[ωB97M-V/SMD//B3LYP-D4] HF-induced splitting of Y(OH)F(H2O)-OY(OH)2(H2O) (Y2O3 model cluster) at its Y–O bond with H3O⁺ as co-reactant under aqueous conditions, 3 further explicit waters, etchant at 1 mol/L, its parts already together, a path on which the metal first binds the new group (remark: this method missed its lab check; the metal has fewer neighbors than in many solids, so may react far more easily than its film; the metal may hold too few waters; ωB97M-V's barriers on metals are below measured ones; forms with a further bridge, which can be much lower, were left out): in vacuo electronic energy contribution to the free energy of activation at 25 °C = 109.9 kJ mol⁻¹, continuum solvation term of the activation Gibbs energy ΔG‡ at 25 °C = -64.5 kJ mol⁻¹, zero-point energy contribution to the Gibbs free energy of activation at 25 °C = -1.1 kJ mol⁻¹, thermal enthalpy term in the activation free energy at 25 °C = -4.1 kJ mol⁻¹, −TΔ‡S (25 °C) = 6.1 kJ mol⁻¹
[RPBE ΔSCF on r²SCAN+rVV10 geometries] bare W(110), C atom (bonded to O and Ru, and to 3 W of the surface) of intact adsorbed RuCpEt(CO)2, coverage 0.88 per nm² (remark: not checked against measurements): core-level C 1s binding-energy shift (relative to C bonded to O and Ru in gaseous RuCpEt(CO)2, after adding the adsorbate-free surface's work function) = -3.00 eV